formula & space group & case & method & remark & result \\
\hline
AgIn & P-6m2 & -1% biaxial strain in the (11-20) plane & r2SCAN+rVV10 & - & N(E) within ~0.2 eV of EF 0.267 states/eV per atom; ⟨vF⟩ 11.68 10⁵ m/s \\
B2 RuHf & Pm-3m & - & WC & - & N(E) within ~0.2 eV of EF 0.222 states/eV per atom; ⟨vF⟩ 6.407 10⁵ m/s \\
NbNiSi & F-43m & -0.75% biaxial strain in the (111) plane & DFT (PBE) & - & N(E) within ~0.2 eV of EF 0.950 states/eV per atom; ⟨vF⟩ 3.089 10⁵ m/s; E_strained − E_unstrained 1.526 meV/atom; average in-plane stress (tensile positive) -2.186 GPa \\
B2 TiAl & Pm-3m & - & DFT (PBE) & - & N(E) within ~0.2 eV of EF 1.192 states/eV per atom; ⟨vF⟩ 2.599 10⁵ m/s; total energy with respect to the P-6m2 structure -10.39 meV/atom \\
TaTiCN & P3m1 & - & DFT (PBEsol) & - & N(E) within ~0.2 eV of EF 0.742 states/eV per atom; ⟨vF⟩ 2.608 10⁵ m/s; intraband plasma frequency ωp (isotropic average) 3.963 eV; unscreened plasma energy in the basal plane 4.354 eV; Drude ħω_p (c-axis component) 3.032 eV; direction-averaged ρλ 9.989 10⁻¹⁶ Ω m² \\
Ni6PtFe & P4/mmm & - & DFT-LDA & - & N(E) within ~0.2 eV of EF 1.292 states/eV per atom; spin polarization around the Fermi energy -57.07 %; largest on-site spin moment 2.709 μ_B \\
SiSn & P-3m1 & - & DFT-LDA & doubtful & N(E) within ~0.2 eV of EF 0.283 states/eV per atom \\
marcasite-type nickel diantimonide & - & -1.5% biaxial strain in the (010) plane & DFT-LDA & - & N(E) within ~0.2 eV of EF 0.406 states/eV per atom; E_strained − E_unstrained 6.182 meV/atom; average in-plane stress (tensile positive) -3.309 GPa \\
Al4Cu2NiAg & Pmmm & +3% biaxial strain in the (001) plane & DFT (PBE) & - & N(E) within ~0.2 eV of EF 0.243 states/eV per atom; average in-plane stress (tensile positive) 2.963 GPa \\
rock salt titanium(IV) carbide & - & - & AM05 & - & N(E) within ~0.2 eV of EF 0.151 states/eV per atom; ⟨vF⟩ 5.638 10⁵ m/s; intraband plasma frequency ωp (isotropic average) 3.573 eV; direction-averaged ρλ 23.84 10⁻¹⁶ Ω m² \\
B20 NiSi & P213 & +2.4% uniaxial strain along [111] & DFT (PBE) & - & N(E) within ~0.2 eV of EF 0.351 states/eV per atom \\
AuPdIn & P63/mmc & - & DFT (PBE) & - & N(E) within ~0.2 eV of EF 0.324 states/eV per atom \\
AlGaCO & P3m1 & at 5 GPa & DFT (PBEsol) & doubtful: the average over energy may be far from the value at the Fermi level itself, and can even change the other way & N(E) within ~0.2 eV of EF 0.121 states/eV per atom \\
tetragonal Nb4N3 & - & +2.4% shear strain between [110] and [001] & DFT (PBE) & - & N(E) within ~0.2 eV of EF 0.404 states/eV per atom; E_strained − E_unstrained 2.090 meV/atom; shearing stress (τ) 2.332 GPa \\
PtMoS4 & P2/m & - & DFT-LDA & - & N(E) within ~0.2 eV of EF 0.558 states/eV per atom \\
PtTe & P63/mmc & - & DFT (PBE) & doubtful & N(E) within ~0.2 eV of EF 0.612 states/eV per atom; ⟨vF⟩ 5.826 10⁵ m/s \\
GaAl2 & P-3m1 & - & SCAN & - & N(E) within ~0.2 eV of EF 0.373 states/eV per atom; ⟨vF⟩ 14.98 10⁵ m/s \\
MnFe2Ni3 & P4/mmm & +0.5% biaxial strain in the (001) plane & DFT (PBEsol) & - & N(E) within ~0.2 eV of EF 1.019 states/eV per atom; spin polarization around the Fermi energy 23.49 %; largest on-site spin moment 2.497 μ_B; E_strained − E_unstrained 0.483 meV/atom; average in-plane stress (tensile positive) 1.585 GPa \\
hcp yttrium & P63/mmc & - & DFT (PBEsol) & - & N(E) within ~0.2 eV of EF 1.875 states/eV per atom; ⟨vF⟩ 3.008 10⁵ m/s; intraband plasma frequency ωp (isotropic average) 4.184 eV; unscreened plasma energy in the basal plane 3.523 eV; Drude ħω_p (c-axis component) 5.264 eV; direction-averaged ρλ 9.797 10⁻¹⁶ Ω m² \\
DyLiSe2 & R-3m & - & DFT (PBEsol) & - & N(E) within ~0.2 eV of EF 1.397 states/eV per atom; ⟨vF⟩ 0.545 10⁵ m/s; spin polarization around the Fermi energy -98.56 %; largest on-site spin moment 4.799 μ_B \\
SnInZn3Ag3 & Pm & - & DFT (PBEsol) & - & N(E) within ~0.2 eV of EF 0.338 states/eV per atom \\
WMoTi2CN & Imm2 & +1.5% biaxial strain in the (001) plane & DFT-LDA & - & N(E) within ~0.2 eV of EF 0.879 states/eV per atom \\
SnIn3Cu2Au2 & Pmm2 & -2% biaxial strain in the (010) plane & DFT (r2SCAN) & doubtful & N(E) within ~0.2 eV of EF 0.320 states/eV per atom; E_strained − E_unstrained 3.700 meV/atom \\
CdB4Si & Pmmm & - & DFT (PBEsol) & - & N(E) within ~0.2 eV of EF 0.210 states/eV per atom \\